Computed values

Mn₂Ta₂O₇ (space group Fd3̄m), ferromagnetic order
functional: LDA
total magnetic moment per atom: 0.91 μB per atom

SrMn2BiO6 (space group I4mm), -3.6% uniaxial strain along [100]
functional: HSE
total magnetic moment per atom: 0.70 μB per atom

AgOsCa₂O₆ (space group Fm3̄m)
functional: rVV10
total magnetic moment per atom: 0.14 μB per atom

CrNiCl₆ (space group R3)
functional: GGA-PBE
remark: not the ground state; doubtful: the run may have ended in a false, metastable or unconverged electronic or spin state
total magnetic moment per atom: 0.00 μB per atom